Computed values

formula, system, functional, remark, result
F in an interstitial site at the commensurate RuAl(110)/3C-SiC(111) interface with Si termination on the SiC side, "one solute atom per 1.64 nm², matched at 13:20 surface cells, rotated by 16.1°, SiC strained by 0.8% and -1.3%", DFT-r2SCAN, "this method missed its lab check; an idealized interface, with no sites tried inside the SiC; the host has moments that may be an artifact", "Δ(2γ_int) per solute atom in the Rice-Wang model, solute on the RuAl fracture surface (negative = embrittling) -1.30 eV; change in work of separation per unit area, solute on the RuAl fracture surface -0.13 J m⁻²"
CO on the clean rutile TiO2(110) surface, "coverage 0.87 per nm², intact", r²SCAN+rVV10, -, "surface preparation energy (distortion to the adsorption geometry) 0.07 eV; E_def(adsorbate) 0.00 eV; interaction energy between the distorted adsorbate and distorted surface -0.64 eV; ΔEc,nl on adsorption (nonlocal dispersion term) -0.14 eV; ΔZPE_ads 0.05 eV; highest harmonic vibrational frequency of the adsorbate 2244 cm^-1"
the gas-phase dissociative electron attachment e⁻ + InEt2 → InEt⁻ + C2H5, -, r²SCAN-D4//ωB97X-D3(BJ), not checked against measurements, 0 K thermochemical threshold energy 0.52 eV
F on O's site in amorphous In-Zn oxide (In:Zn = 5:1), "at an O site originally bonded to Zn at 1.86 Å, Zn at 1.98 Å, In at 2.04 Å", HISS, "a learned potential made the glass; not checked against measurements; one site in one model; the ion has left its site, so it's more like an interstitial near a neutral vacancy; includes a lasting rearrangement of the glass", Ec − ε(+/-) -0.47 eV
elementary step Al(C2H5)2* + * → Al(C2H5)* + C2H5* on Al-terminated Al3Ti(110), -, harmonic transition-state theory on RPBE//rev-vdW-DF2, "no saddle, as the path falls straight to the products", "base-10 logarithm of the forward reaction rate constant in s⁻¹ at 200 °C 11.1; base-10 logarithm of the forward reaction rate constant in s⁻¹ at 300 °C 11.3; base-10 logarithm of the forward reaction rate constant in s⁻¹ at 400 °C 11.4; 300 °C reverse rate constant per site at unit coverages, log10(k/s⁻¹) 10.0"
wurtzite AlN co-doped with Mg (16.7% of cation sites) and Ti (16.7% of cation sites), "(0001) film at +2% biaxial strain, one quasi-random Al32Mg8Ti8N48 cell", r²SCAN+rVV10, this method missed its lab check, "ε∞ perpendicular to c 5.01; extraordinary component of the high-frequency dielectric tensor, E ∥ c 5.34"
(100) face of β-ZrF4, "ligand transfer F* + AlCl2(CH3) → Cl* + AlFCl(CH3), which hands Cl to a top Zr atom (originally bonded to 6 F), 1.54 nm² cell", r²SCAN+rVV10, -, "d_Cl-Zr (new bond, product) 2.32 Å"
gas-phase dissociative electron attachment e⁻ + HiPr-amd → (CH3)2CHNHC(CH3)NC(CH3)2⁻ + H, "parent molecule: N,N'-diisopropylacetamidine", B2GP-PLYP-D3(BJ)//ωB97X-D3(BJ), not checked against measurements, 0 K thermochemical threshold energy 3.59 eV
diamond cubic Si, "migration of the Co interstitial, path: the lowest for long-range travel, charge +1", DFT-r2SCAN, this method missed its lab check, "migration energy Em at ΔV/V0 = -1.5% (hydrostatic) 0.672 eV; migration energy Em at ΔV/V0 = +1.5% (hydrostatic) 0.595 eV; activation energy for migration in the most favorable orientation, (001) biaxial strain of -2% 0.661 eV; activation energy for migration in the most favorable orientation, (001) biaxial strain of +2% 0.538 eV; activation energy for migration in the most favorable orientation, uniaxially stressed along [110] to -1% strain 0.640 eV; activation energy for migration in the most favorable orientation, uniaxially stressed along [110] to +1% strain 0.599 eV"
zircon (ZrSiO4), substitutional Sn on the Zr site, G0W0 from r²SCAN + r²SCAN relaxation energies, the host's gap may be too narrow; not converged with the cell's size; not checked against measurements, ε(0/2-) − Ev 5.29 eV
a-SiO2 slab with 4.1 surface OH per nm², "reaction [C2H3O2]* + HfCp2Me2 → Me* + [C2H3O2]Hf(C5H5)2Me (HfCp2Me2 = bis(cyclopentadienyl)dimethylhafnium) at a full inhibitor layer of acetic acid (bound by AcOH + OH* → C2H3O2* + H2O; 3.4 per nm²), less one molecule per cell,, 1.45 nm² cell, gas at 10 Pa", transition-state theory on r²SCAN+rVV10, "not checked against measurements; from a constrained structure, not a true saddle; one patch of a glass that a learned potential made; the slab has a lower form; the true top may be higher; with estimated vibrations", "log10 of the net turnover frequency in s⁻¹ at 150 °C, neglecting competing reactions -14.4; log10 of the net turnover frequency in s⁻¹ at 250 °C, neglecting competing reactions -12.0; log10 of the net turnover frequency in s⁻¹ at 350 °C, neglecting competing reactions -10.4"
formation of the SH⁻ fragment ion from gas-phase Sn(SH)3⁻ by neutral loss of Sn(SH)2, -, ωB97M-V//ωB97X-D3(BJ), not checked against measurements, 0 K dissociation energy 2.14 eV
amorphous Al2O3 with 7.2 OH per nm², "reaction [C6H6N]* + Ru(tmm)(CO)3 → [C6H6N]Ru(tmm)(CO)2* + CO (Ru(tmm)(CO)3 = tricarbonyl(trimethylenemethane)ruthenium) at a full inhibitor layer of aniline (bound by aniline + OH* → C6H6N* + H2O; 4.5 per nm²), less one molecule per cell,, 1.11 nm² cell", r²SCAN+rVV10, an unconfirmed saddle; one patch of a glass that a learned potential made; the slab has a lower form, Ru–N distance between the reacting atoms in the transition state 3.77 Å; Ru–C distance between the reacting atoms in the transition state 2.78 Å
Ta(HCl)NCl* → TaNCl* + HCl* on the N-terminated ε-TaN(10-11) surface, -, harmonic transition-state theory on rev-vdW-DF2, this method missed its lab check on barriers; a reactant or product has no intact minimum, base-10 logarithm of the forward reaction rate constant in s⁻¹ at 200 °C 9.4; base-10 logarithm of the forward reaction rate constant in s⁻¹ at 300 °C 10.0; base-10 logarithm of the forward reaction rate constant in s⁻¹ at 400 °C 10.5
[CoF2(H2O)4]⁺(aq) = [CoF2(OH)(H2O)3](aq) + H⁺(aq), -, ωB97M-V/SMD//B3LYP-D4 with no outer waters and a literature proton hydration energy, "this method missed its lab check; the method's mean absolute error on like measurements is 4.1 log units; a closed shell was kept, though an open one is lower", acid ionization constant (pK_a) at 25 °C 1.4; standard Gibbs energy of reaction (ΔrG°) at 25 °C 7.8 kJ/mol
the gas-phase dissociation BMe(PH3)⁺ (rearranged) → B(PH3) + CH3⁺, -, ωB97M-V//ωB97X-D3(BJ), not checked against measurements; a structure keeps a stray imaginary mode; a ground state's spin is unsure, 0 K dissociation energy 7.76 eV
a-InGaZnO (In:Ga:Zn = 1:3:2), "O atom (of a hydroxyl; neighbours Ga at 1.94 Å (which has 5 O), Ga at 2.00 Å (5 O); H at 0.971 Å; 0.97 Å from the defect) at an O vacancy holding two H (charge +2; as one H on metal and a hydroxyl; the missing O was bonded to 1 In, 1 Ga and 2 Zn; nearest metals Ga at 1.7 Å, Zn at 2.1 Å, Zn at 2.3 Å, In at 2.8 Å and Ga at 3.5 Å)", r²SCAN ΔSCF, "a learned potential made the glass; without the cell's charged background, about 0.2 eV higher per unit of positive charge", O 1s core-level binding energy shift relative to the O average in the defect-free film 2.11 eV
the aqueous equilibrium [In(HO2)2(H2O)4]⁺ + HO2⁻ ⇌ [In(HO2)3(H2O)3] + H2O, "ligand, in any protonation state: peroxide", r²SCAN-D4/SMD//B3LYP-D4 with 12 explicit outer waters, the same calculation in ωB97M-V/SMD missed its lab check; the method's mean absolute error on like measurements is 1.9 log units; a structure keeps a stray imaginary mode, lg K for complex formation at 25 °C 3.0
SiMe2(NMe2)2 adsorbed on bare AlN(10-10), "coverage 1.08 per nm², intact", rev-vdW-DF2//r²SCAN+rVV10, "not checked against measurements; at best metastable, as a reacted form is lower in r2SCAN+rVV10", "electronic adsorption energy ΔE_ads, exothermic negative -2.32 eV"
amorphous In-Ga-Zn oxide (In:Ga:Zn = 10:1:1), "O atom (neighbours In at 2.17 Å (which has 6 O), In at 2.18 Å (5 O), In at 2.33 Å (7 O), In at 2.59 Å (6 O)), defect-free, quenched sample 2, 1 eV broadening, energy scale calibrated to ZnO's measured peak", r²SCAN with half a core hole, such values missed their lab check; a learned potential made the glass, "E_onset (O K-edge, σ = 0.25 Mb) 530.71 eV; center of gravity of the O K-edge absorption from 528 to 548 eV 537.88 eV; location of the 1st of 3 maxima in the O K-edge absorption cross-section 532.6 eV; O K-edge NEXAFS peak energy (2nd peak out of 3) 536.8 eV; O K-edge XANES peak position (peak 3 of 3) 540.3 eV"
4-layer stack of H-MoTe2 in AbA CaC AbA BaB stacking, "sites lettered from the bottom, anions in capitals", rev-vdW-DF2 with spin-orbit coupling, not checked against measurements, atom-averaged electrostatic potential of layer 2 minus that of layer 1 (counting from the bottom) 62.1 mV; atom-averaged electrostatic potential of layer 3 minus that of layer 2 (counting from the bottom) -53.7 mV; atom-averaged electrostatic potential of layer 4 minus that of layer 3 (counting from the bottom) -10.2 mV
B31 NiSi, "r2SCAN structure, axes b < a < c", PBEsol + Boltzmann transport with a constant relaxation time, the same calculation in r2SCAN missed its lab check on Hall coefficients for a constant mean free path, "ordinary Hall effect (OHE) coefficient in a weak a-axis magnetic field at 295 K (negative for electrons) 0.928 ×10⁻¹⁰ m³/C; normal Hall coefficient at 295 K (low field along b, negative for n-type conduction) -2.89 ×10⁻¹⁰ m³/C; ordinary part of the weak-field Hall coefficient at 295 K for H//c (RH < 0 if electron-like) 1.12 ×10⁻¹⁰ m³/C; ordinary Hall coefficient R0 in the weak-field limit at 295 K, averaged over directions (negative for electron-like carriers) -0.279 ×10⁻¹⁰ m³/C"
gas-phase reaction CH3CH2OH + SiH(OSiH3)3 → H2 + Si(OSiH3)3(OCH2CH3), second reactant: a molecular model of a hydride; surface modeled: silica, r²SCAN-D4//ωB97X-D3(BJ), not checked against measurements, singlet TS enthalpy relative to isolated reactants (T = 298 K) 92.7 kJ/mol
"F loss from SiFI* to give SiI* and F* on Si-terminated C49-TiSi2(021) (a axis shortest, b axis longest)", -, rev-vdW-DF2, this method missed its lab check, forward activation barrier from the adsorbed reactant 0.78 eV
"H-covered Si0.5Ge0.5(001)-2×1, strained to the lattice of Si (−2.0%)", "reaction H* + H* → H2(g) (recombinative desorption) at neighbouring atoms of two dimers in one row (Si-H and Ge-H), 2.36 nm² cell", r²SCAN+rVV10, not checked against measurements; one random arrangement of the alloy, "overall reaction energy, products separated 2.07 eV; ΔE_rxn (adsorbed products, before desorption) 2.01 eV; E_des (product) 0.05 eV"
"amorphous Si3N4 with NH2 and NH surface densities of 4.3 and 4.3 nm⁻², respectively", "Hf atom (bonded to 4 O, and to 2 N of the surface) of intact adsorbed Hf(OMe)4, coverage 0.86 per nm²", r²SCAN+rVV10, "one small patch, and a learned potential made the glass; the surface is metastable, as it has a lower form", shortest Hf–O bond length 1.93 Å; d_max(Hf–O) 2.22 Å; closest Hf–N contact distance to the surface 2.24 Å; length of the longest bond from hafnium to surface nitrogen 2.51 Å; vertical offset Δz from the highest non-H atom of the pre-adsorption surface 0.6 Å
splitting of Ir(CH2CHCH2)(CO)3* into co-products Ir(CH2CHCH2)(CO)2* and CO* on the (111) face of iridium, -, rev-vdW-DF2, this method missed its lab check; it probably has a faster way to split, energy of the activated complex relative to the reactant in the gas phase -3.84 eV
one Ti atom on a free-standing GaS monolayer missing one S atom from its upper face, -, RPBE on r²SCAN+rVV10 geometries, the same calculation in r2SCAN+rVV10 missed its lab check; a lower state that displaces an atom of the sheet isn't counted, "−ΔE_ads at the most stable site, relative to the free atom 3.95 eV; energy of the lowest-energy site referenced to the adatom on the pristine sheet -2.99 eV"
reduced-density amorphous InGaZnO4 (ρ = 5.24 g cm⁻³), "13 O atoms (those within 4 Å of the defect) at an O vacancy (charge 0; the missing O was bonded to 2 Ga and 1 Zn; nearest metals Zn at 1.5 Å, Ga at 1.5 Å, Ga at 2.6 Å, In at 3.3 Å and In at 3.8 Å)", DFT-r2SCAN, not checked against measurements; a learned potential made the glass; includes a lasting rearrangement of the glass, "mean O 1s ΔBE (initial state, same atoms, defective minus defect-free) -0.22 eV"
"gas-phase electron–SiF2ClI collision process yielding the SiF2I⁺ fragment ion, a neutral Cl atom and 2 free electrons", -, PBE0-D3(BJ)//ωB97X-D3(BJ), not checked against measurements, 0 K thermochemical threshold energy 12.89 eV
single lithium adatom on suspended monolayer InSe without defects, -, HSE06+rVV10 on r²SCAN+rVV10 geometries, not checked against measurements, barrier to cross the sheet from its landing position 1.10 eV
an isolated pair of neutral Mo and Pt atoms, "lowest electronic state found, relative to the separate atoms", scalar-relativistic Hartree-Fock, "not checked against measurements; lacks spin-orbit coupling, which matters here", pair potential V(r) at r = 1.8 Å 6.810 eV; pair potential V(r) at r = 2 Å 2.956 eV; pair potential V(r) at r = 2.2 Å 1.073 eV